DFT results

Mn_{In} (site 1 of 2) in InSb (space group Cmcm) (x_Mn = 16.7%) was studied in DFT (r2SCAN), where its N(E) within ~0.4 eV of E_F equals 0.364 states/eV per atom, its spin polarization around the Fermi energy equals 2.41 %, its net spin magnetization integrated over the cell equals 4.769 μB and its highest spin moment of any atom equals 4.640 μB.